compound; symmetry; case; method; remark; result; observed
Nb3B4(010) surface; Immm; slab thickness = 4.9 Å; HSE06 hybrid DFT; -; computed band gap 0.00 eV; bulk Nb3B4 (Immm): band gap 0 eV (metallic, no gap)
CoTe2(100) surface; C2/m; slab thickness = 9.6 Å; DFT-LDA; -; work function 4.95 eV; -
RuB2; Pmmn; Pt substituting for Ru, 1 in 8; AM05; -; density of states within about 0.4 eV of the Fermi level 0.336 states/eV per atom; -
CaLa2Pd2(101) surface; P4/mbm; slab thickness = 12.7 Å; r2SCAN meta-GGA; -; density of states within about 0.2 eV of the Fermi level 0.881 states/eV per atom; -
LaAuGa2; R-3m; neutral La-on-Au antisite, 32-atom cell; DFT (PBEsol); -; density of states within about 0.4 eV of the Fermi level 0.469 states/eV per atom; -
CaPdGe(010) surface; P2_1/c; slab thickness = 5.7 Å; HSE06 hybrid DFT; doubtful: it includes the strain energy of another functional's geometry; surface energy 1.09 J/m²; -
Ti6Bi2N; P-3m1; neutral O interstitial, 27-atom cell, from the pure elements; r2SCAN+D3(BJ); -; defect formation energy -4.22 eV; -
Y3NbRu4; P4/mmm; cobalt incorporated on the ruthenium sublattice (8-fold site), 1-in-16 replacement; HSE06 hybrid DFT; -; density of states within about 0.4 eV of the Fermi level 0.321 states/eV per atom; -
RbKCd2As2; P-3m1; (11-20) surface, 11.3 Å film; mBEEF; -; computed band gap 0.86 eV; -
In5Al2As7; I-4m2; neutral In-on-Al antisite, 28-atom cell, from the pure elements; optB86b-vdW; doubtful: it includes the strain energy of another functional's geometry; defect formation energy 0.63 eV; -
ordered Hf0.5Ti0.5N(10-10) surface; P-3m1; slab thickness = 8.9 Å; r2SCAN meta-GGA; -; "mean distance to the nearest neighbour 2.059 Å; distance between the film's outermost nuclei 7.976 Å; shortest distance between two atoms 1.912 Å"; -
HfTaSe2Te2; P2/m; sheet, 1 layer; HSE06+D3(BJ); -; computed band gap 0.00 eV; -
gamma-Ag9In4; -; neutral vacant silver site (site 5 of 6), calculated in a cell of 52 atoms; HSE06 hybrid DFT; -; density of states within about 0.4 eV of the Fermi level 0.198 states/eV per atom; -
Ir2CuZn(110) surface; P4mm; slab thickness = 3.8 Å; r2SCAN meta-GGA; -; "mean distance to the nearest neighbour 2.496 Å; distance between the film's outermost nuclei 2.675 Å; shortest distance between two atoms 2.398 Å"; -
Ag7Cu; Fm-3m; gold incorporated on the copper sublattice, 1-in-4 replacement; DFT (PBEsol); -; density of states within about 0.4 eV of the Fermi level 0.273 states/eV per atom; -
PdBiS; P2_13; bromine incorporated on the sulfur sublattice, 1-in-8 replacement; r2SCAN+SOC; -; density of states within about 0.4 eV of the Fermi level 0.364 states/eV per atom; -
Pd4Au3In2; C2/m; -; MACE-MPA-0 (machine-learned potential); -; volume 17.3 Å³ per atom; -
TaSi; P2_13; -; r2SCAN meta-GGA; -; "lattice constant a 5.019 Å; density 10.98 g/cm³; mean distance to the nearest neighbour 2.544 Å; shortest distance between two atoms 2.544 Å"; -
Cd6HgS4Se3; R3m; In substituting for Cd (site 4 of 6), 1 in 18; r2SCAN meta-GGA; -; substitution energy 0.80 eV; -
GeAsSe; C2/m; sheet, 2 layers; HSE06+D3; -; "mean distance to the nearest neighbour 2.400 Å; height between the outermost atoms 9.249 Å; mean spacing of the layers 5.855 Å"; -
Ni7Cu3; C2/m; (100) surface, 12.3 Å film; HSE06 hybrid DFT; -; "density of states within about 0.2 eV of the Fermi level 0.235 states/eV per atom; spin polarisation near the Fermi level 13.28 %; largest spin moment on one atom 0.991 μB"; -
Ti4RuPd(101) surface; P4/mmm; slab thickness = 8.7 Å; r2SCAN meta-GGA; -; density of states within about 0.2 eV of the Fermi level 0.889 states/eV per atom; -
CoCu2Al4; C2/m; -; BEEF-vdW; -; density of states within about 0.2 eV of the Fermi level 0.492 states/eV per atom; -
NbCu2Zn3; P4/mmm; (110) surface, 8.0 Å film; DFT (PBEsol); -; surface energy 1.73 J/m²; -